DFT-LDA predicts that tetragonal Cu2STe in I-42d has an electronic density of states near the Fermi level (within about 0.2 eV) of 0.658 states/eV per atom.
MS1 predicts that tetragonal LaAu2GaSn in P4/nmm has an electronic density of states near the Fermi level (within about 0.2 eV) of 0.359 states/eV per atom.
AM05 predicts that tetragonal Nb5S4 in I4/m has an electronic density of states near the Fermi level (within about 0.2 eV) of 0.540 states/eV per atom.
r²SCAN+D3(BJ) gives tetragonal Cu8Sn in I4/mmm (remark: doubtful) an electronic density of states near the Fermi level (within about 0.2 eV) of 0.259 states/eV per atom.
GGA-PBEsol gives a (10-10) slab of hexagonal BaIrO3 in P6_3mc (14.8 Å thick layer) an electronic density of states near the Fermi level (within about 0.2 eV) of 0.491 states/eV per atom.
r²SCAN+SOC gives a (001) slab of orthorhombic Ir2Rh in Immm (4.0 Å thick layer) an electronic density of states near the Fermi level (within about 0.2 eV) of 1.693 states/eV per atom.
GGA-PBEsol gives a (111) slab of cubic RhIn2 in Fm-3m (10.9 Å thick layer) (remark: doubtful) an electronic density of states near the Fermi level (within about 0.2 eV) of 0.518 states/eV per atom.
r²SCAN predicts that the (001) surface of ScCr2Te4 in C2/m (18.4 Å film) has an electronic density of states near the Fermi level (within about 0.2 eV) of 0.409 states/eV per atom, a spin polarization near the Fermi level of 84.36 % and a maximum local spin moment of 3.456 Bohr magnetons.
GGA-PBEsol predicts that Co8Au in I4/mmm has an electronic density of states near the Fermi level (within about 0.2 eV) of 1.003 states/eV per atom, a spin polarization near the Fermi level of -68.30 %, a G_VRH of 106.6 GPa, a Hill-averaged Young's modulus of 276.4 GPa, a single-crystal elastic constant C11 of 381.0 GPa and a single-crystal elastic constant C12 of 113.4 GPa.
r²SCAN predicts that the (110) surface of SrCa3Zn2 in P4/mmm (10.5 Å film) (remark: doubtful) has an electronic density of states near the Fermi level (within about 0.2 eV) of 0.936 states/eV per atom.
GGA-PBEsol gives Ti5Co3Al2 in P4/mmm (remark: doubtful: it relaxed to a cell whose proportions differ from the given one's by over 8%) an electronic density of states near the Fermi level (within about 0.2 eV) of 0.949 states/eV per atom, a spin polarization near the Fermi level of 14.57 %, a G_VRH of 60.14 GPa, a Hill-averaged Young's modulus of 158.4 GPa, a single-crystal elastic constant C11 of 217.5 GPa and a single-crystal elastic constant C12 of 100.6 GPa.
HSE predicts that a (110) slab of orthorhombic Au8Ag3Ga2 in Cmmm (20.9 Å thick layer) has an electronic density of states near the Fermi level (within about 0.2 eV) of 0.222 states/eV per atom.
SCAN+rVV10 gives a (001) slab of tetragonal SrMg4Ag2 in P4_2/mnm (4.6 Å thick layer) (remark: doubtful) an electronic density of states near the Fermi level (within about 0.2 eV) of 0.516 states/eV per atom.
r²SCAN gives a (11-20) slab of trigonal GdAl2Si2 in P-3m1 (8.3 Å thick layer) an electronic density of states near the Fermi level (within about 0.2 eV) of 0.380 states/eV per atom, a spin polarization near the Fermi level of 16.54 % and a maximum local spin moment of 6.969 Bohr magnetons.
GGA-PBEsol gives the (11-20) surface of Ti4InSbN2 in P-6m2 (7.9 Å film) an electronic density of states near the Fermi level (within about 0.2 eV) of 0.659 states/eV per atom.
GGA-PBEsol gives monoclinic Sr3Au2Ga4 in C2/m an electronic density of states near the Fermi level (within about 0.2 eV) of 0.485 states/eV per atom.